DFT results

With HSE06, we obtain for Be on B's site in cubic BAs (space group F-43m) (charge -1) a Be–As distance to the 4 nearest As neighbors of 2.12 angstrom and a Be–As bond-stretching stiffness for each of the 4 As atoms closest to Be of 8.8 eV/Å².